Computed values

PBEsol predicts that cubic HfTa (Fd-3m) (lattice fixed to that of HfW) has a lowest zone-centre optic mode frequency (negative when imaginary) of 77.08 cm^-1.